DFT results

According to r²SCAN+rVV10, the reaction Si-CH3 + HF → Si-F + CH4 of one molecule with one Si-CH3 bond in organosilicate glass (SiCOH) with two methyl groups to three Si (modelled as Si27C18O45H54) (at one 1.83 Å bond picked as typical, with the attacked Si bonded to 3 O and 1 C, and the leaving C to 3 H and 1 Si at angles of 110°, 110° and 113° to the bond) (remark: not checked against measurements; the glass is a bond-switching model) has an E(pre-reaction complex) − E(empty glass) − E(free molecule) of -0.50 eV.
At the rev-vdW-DF2 on r²SCAN+rVV10 geometries level, the reaction Si-Si + H2O → Si-OH + H-Si of one molecule with one Si-Si bond in hydrogenated amorphous silicon carbide (SiC:H) with 42% H (modelled as Si40C44H60) (at one 2.41 Å bond picked as typical, with the attacked Si bonded to 3 C and 1 Si, and the leaving Si to 3 C and 1 Si at angles of 100°, 104° and 118° to the bond) (remark: not checked against measurements; the glass is a bond-switching model) shows an E(pre-reaction complex) − E(empty glass) − E(free molecule) of 0.08 eV.